First-principles data

the reaction Ti(Cp)* + H* → Ti* + CpH* on Al-terminated γ-TiAl(110) / harmonic transition-state theory on RPBE//rev-vdW-DF2 (remark: only an estimate, as no saddle converged) / log10 of the forward rate constant in s⁻¹ (200 °C, per site at unit coverages) -16.4 / log10 of the forward rate constant in s⁻¹ (300 °C, per site at unit coverages) -11.2 / log10 of the forward rate constant in s⁻¹ (400 °C, per site at unit coverages) -7.5 / log10 of the backward rate constant in s⁻¹ (300 °C, per site at unit coverages) 13.0
Mg_2/ML-WSe2 (ML = monolayer), adsorbed without reacting with the surface / rev-vdW-DF2 (remark: the same calculation in r2SCAN+rVV10 missed its lab check; the heaped form may be barely stable, or a saddle) / energy of the heaped or upright form less the flat-lying form 0.29 eV
gas-phase dissociation BMeI2 → BI2 + CH3 / B2GP-PLYP-D3(BJ)//ωB97X-D3(BJ) (remark: not checked against measurements) / bond dissociation energy at 0 K 4.29 eV
gas-phase ion-pair formation e⁻ + tBuNH2 → NHtBu⁺ (rearranged) + H⁻ + e⁻, parent molecule: tert-butylamine / r2SCAN-D4//ωB97X-D3(BJ) (remark: not checked against measurements) / thermochemical threshold energy at 0 K 8.40 eV
Tl4Ba [C2/m, No. 12], structure optimized with r2SCAN, axes chosen so that a > c > b / r2SCAN + Boltzmann transport with a constant mean free path (remark: this method missed its lab check; the bands' parts of the mean Hall coefficient nearly cancel, so unequal scattering could change even its sign) / ordinary weak-field Hall coefficient at 295 K (negative if electron-like) (averaged over directions) 5.13 ×10⁻¹⁰ m³/C
OH-covered a-InGaZnO4 with 6.9 OH nm⁻², reaction O-H* + SiH3(NiPr2) → O-SiH3* + HNiPr2 (first ligand exchange), surface supercell of 1.16 nm² / ωB97M-V//r2SCAN+rVV10 (remark: not checked against measurements; one patch of a glass that a learned potential made) / adsorption energy before reaction (negative if bound) -0.97 eV / reaction energy (from the separated reactants to the separated products) -0.77 eV / reaction energy (from the separated reactants to the separated products, at the best site found) -0.91 eV
amorphous SiO2 film surface with an areal OH density of 4.1/nm², reaction O-H* + TiI4 → O-TiI3* + HI, supercell area of 1.45 nm² / ωB97M-V//r2SCAN+rVV10 (remark: r2SCAN+rVV10 missed its lab check on barriers; a lower path may exist; one patch of a glass that a learned potential made; the slab has a lower form) / activation barrier (from the adsorbed state) 0.60 eV / transition-state energy (relative to the separated reactants) -0.30 eV
HfO2 [Pca21], interstitial H, net spin 0 μB at charge +1 and 1 μB at charge 0 / DD-r2SCAN (remark: one charge is never the lowest (negative U); such values missed their lab check) / vertical photoionization energy (electron release from charge 0) 2.67 eV / vertical emission energy if radiative (hole capture at charge 0) 4.21 eV